Simulation summary

Q: What does MACE-MPA-0 (machine-learned potential) give for a neutral Pd monovacancy (V_Pd) (site 1 of 3) in tetragonal Pd4Sr2GeAs3 [P-4m2] (relative to the pure elements, supercell of 30 atoms)?
A: The E_form is 1.10 eV.

Q: What does MACE-MPA-0 (machine-learned potential) give for neutral Ti on the Co site (Ti_Co) (next to 6 Co, 2 Ru, 2 Ti and 2 W) in tetragonal intermetallic TiWRu3Co3 [P4mm] (relative to the pure elements, supercell of 32 atoms)?
A: The E_form is 0.11 eV.

Q: What does DFT-LDA give for a neutral S self-interstitial (S_i) in tetragonal CoNi5S8 (cobalt nickel sulfide) [I-4m2] (relative to the pure elements, supercell of 28 atoms) (remark: doubtful: it includes the strain energy of another functional's geometry)?
A: The E_form is 1.95 eV.

Task: estimate the r2SCAN+D3(BJ) result for a neutral Zn vacancy in LiZnCl3 [C2/m] (30-atom cell, from the pure elements).
Answer: E_form 5.86 eV

Task: estimate the r2SCAN meta-GGA result for neutral Hg on the Se site (Hg_Se) in tetragonal Na2HgSe2 (sodium mercury selenide) [I4/mmm] (relative to the pure elements, supercell of 25 atoms) (remark: doubtful: it includes the strain energy of another functional's geometry).
Answer: E_form 1.70 eV

Q: What does DFT (PBEsol) give for a neutral Pb monovacancy (V_Pb) (next to 1 S and 5 Se) in triclinic Pb7S2Se3Te2 [P-1] (relative to the pure elements, supercell of 28 atoms)?
A: The E_form is 2.14 eV.

Task: estimate the r2SCAN+SOC result for neutral Zn on the Pd site (Zn_Pd) (site 3 of 5) in tetragonal intermetallic ScPd14Zn [P4/mmm] (relative to the pure elements, supercell of 32 atoms) (remark: doubtful: it includes the strain energy of another functional's geometry).
Answer: E_form -1.19 eV

Task: estimate the TPSS result for a neutral N monovacancy (V_N) (next to 3 Al and 1 Ga) in trigonal AlGa2N2P [P3m1] (relative to the pure elements, supercell of 24 atoms) (remark: doubtful: it includes the strain energy of another functional's geometry).
Answer: E_form 4.12 eV